Task: estimate the HISS result for a Si dangling bond (backed by three Si, a centre of the Pb family) near the interface of SiO2 on Si(001) (0.9 Å into the Si from interface 1, total charge -1, reaction: Si-H + H in a bond of the channel → bare Si + H2) (remark: one path at one site in one model; the bonds that change differ from those named; the same calculation in HSE06 missed its lab check).
Answer: energy of the transition state relative to the neutral dangling bond alone, H2 in the gas and an electron at the conduction edge of Si 0.57 eV and energy of the final state relative to the neutral dangling bond alone, H2 in the gas and an electron at the conduction edge of Si -0.08 eV